Computed values

## Cr8Ir (I4/mmm)
r2SCAN results
electronic density of states near the Fermi level (within about 0.2 eV): 0.915 states/eV per atom

## Hf2Si (I4/mcm)
LDA results
electronic density of states near the Fermi level (within about 0.2 eV): 0.417 states/eV per atom

## CCr2Ga MAX phase (P6_3/mmc)
optB88-vdW results
electronic density of states near the Fermi level (within about 0.2 eV): 0.835 states/eV per atom

## C2CuSc2 (C2/m)
r2SCAN results
electronic density of states near the Fermi level (within about 0.2 eV): 0.361 states/eV per atom

## AlS3Y4 (I4/mmm), on the lattice of Y4InS3
PBEsol results
electronic density of states near the Fermi level (within about 0.2 eV): 0.298 states/eV per atom
polycrystalline shear modulus in the Voigt-Reuss-Hill approximation: 46.94 GPa
Young's modulus (Voigt–Reuss–Hill average): 115.8 GPa
single-crystal elastic constant C11: 172.7 GPa
single-crystal elastic constant C12: 21.30 GPa
single-crystal elastic constant C13: 18.41 GPa

## CoSbTi2 (P2_1/m)
r2SCAN results
electronic density of states near the Fermi level (within about 0.2 eV): 0.693 states/eV per atom
polycrystalline shear modulus in the Voigt-Reuss-Hill approximation: 59.90 GPa
Young's modulus (Voigt–Reuss–Hill average): 154.9 GPa
Poisson's ratio (Voigt–Reuss–Hill average): 0.293
longitudinal wave velocity of the polycrystalline aggregate: 5.502 km s⁻¹
polycrystalline transverse sound velocity: 2.975 km s⁻¹

## BaCa2Cu2Ga2 (R-3m)
vdW-DF results
remark: doubtful: it relaxed to a cell whose proportions differ from the given one's by over 8%
electronic density of states near the Fermi level (within about 0.2 eV): 0.793 states/eV per atom

## Ru3Ge (P63/mmc)
WC results
electronic density of states near the Fermi level (within about 0.2 eV): 1.503 states/eV per atom

## O6RuSb2Ti (C2/m)
TPSS results
electronic density of states near the Fermi level (within about 0.2 eV): 0.258 states/eV per atom

## NiPdSi4Ti2 (Pm)
BEEF-vdW results
electronic density of states near the Fermi level (within about 0.2 eV): 0.422 states/eV per atom

## Sc3HfCd4 (P4/mmm)
r2SCAN+SOC results
electronic density of states near the Fermi level (within about 0.2 eV): 0.882 states/eV per atom

## CrMoO6V2 (R3), -2.4% biaxial strain in the (0001) plane
MS0 results
remark: doubtful
electronic density of states near the Fermi level (within about 0.2 eV): 0.464 states/eV per atom
highest spin moment of any atom: 2.534 μB

## Ca2CdIn6 (P-3m1), on the lattice of Sr2In6Cd
OFR2 results
electronic density of states near the Fermi level (within about 0.2 eV): 0.408 states/eV per atom

## Hg2S2SeZn (I4mm)
OFR2 results
electronic density of states near the Fermi level (within about 0.2 eV): 0.341 states/eV per atom

## CaIn2Sb (P4/mmm)
r2SCAN results
electronic density of states near the Fermi level (within about 0.2 eV): 0.390 states/eV per atom

## ordered In0.75Ga0.25P (R-3m)
PBEsol results
remark: doubtful
electronic density of states near the Fermi level (within about 0.2 eV): 0.478 states/eV per atom

## CrN5Ti3V (R3m)
AM05 results
electronic density of states near the Fermi level (within about 0.2 eV): 0.503 states/eV per atom
spin polarisation near the Fermi level: 5.48 %
highest spin moment of any atom: 2.037 μB

## AsGaP2Sb2 (Imm2), on the lattice of In2GaP2As
WC results
electronic density of states near the Fermi level (within about 0.2 eV): 0.471 states/eV per atom

## PtPd2NiGe4 (Pm), +1.5% uniaxial strain along [001]
HSE06 results
electronic density of states near the Fermi level (within about 0.2 eV): 0.230 states/eV per atom

## Co2Cu3In5 (P3m1), at 12 GPa
r2SCAN results
electronic density of states near the Fermi level (within about 0.2 eV): 0.458 states/eV per atom
spin polarisation near the Fermi level: -23.10 %
highest spin moment of any atom: 1.367 μB

## Cd2N4NbW (P-6m2), at 5 GPa
WC results
electronic density of states near the Fermi level (within about 0.2 eV): 0.351 states/eV per atom

## F6TiY (Fm-3m)
PBEsol+SOC results
electronic density of states near the Fermi level (within about 0.2 eV): 0.891 states/eV per atom
highest spin moment of any atom: 0.879 μB
maximum absolute site-resolved orbital moment m_orb: 0.072 μB

## CoGeNi2 (P4/mmm)
PBEsol+SOC results
electronic density of states near the Fermi level (within about 0.2 eV): 0.932 states/eV per atom
highest spin moment of any atom: 0.626 μB
maximum absolute site-resolved orbital moment m_orb: 0.049 μB

## CeCoNiSb2 (P4/nmm), on the lattice of CeCoNiAs2
SOGGA results
electronic density of states near the Fermi level (within about 0.2 eV): 0.650 states/eV per atom

## Fe2InY2 (Cmmm)
r2SCAN+rVV10 results
electronic density of states near the Fermi level (within about 0.2 eV): 0.797 states/eV per atom

## ScNiPd3In (R3m), on the lattice of GdNiPd3In
PBEsol results
electronic density of states near the Fermi level (within about 0.2 eV): 0.660 states/eV per atom

## Ag2Hf5Ta (P-4m2), +2.4% uniaxial strain along [001]
PBEsol results
electronic density of states near the Fermi level (within about 0.2 eV): 0.926 states/eV per atom
strain energy: 7.992 meV atom⁻¹
stress along the uniaxial loading direction (positive for tension): 5.380 GPa

## CHf2Se MAX phase, +2.4% biaxial strain in the (0001) plane, other dimensions held
PBEsol results
electronic density of states near the Fermi level (within about 0.2 eV): 0.181 states/eV per atom
strain energy: 20.54 meV atom⁻¹
average of the two in-plane principal stresses (tension taken as positive): 8.760 GPa

## PtV5 (C2/m)
OFR2 results
electronic density of states near the Fermi level (within about 0.2 eV): 0.741 states/eV per atom

## Cd2Sn2Se3Te (Amm2)
rVV10 results
electronic density of states near the Fermi level (within about 0.2 eV): 0.289 states/eV per atom

## Nb2Ta5 (I4/mmm)
rSCAN results
electronic density of states near the Fermi level (within about 0.2 eV): 1.329 states/eV per atom

## FeGaPt2 (I4/mmm), +2% uniaxial strain along [001], other dimensions held
WC results
electronic density of states near the Fermi level (within about 0.2 eV): 0.690 states/eV per atom
average vF: 3.450 10⁵ m/s
spin polarisation near the Fermi level: -62.04 %
highest spin moment of any atom: 2.878 μB
strain energy: 4.616 meV atom⁻¹
stress along the uniaxial loading direction (positive for tension): 5.501 GPa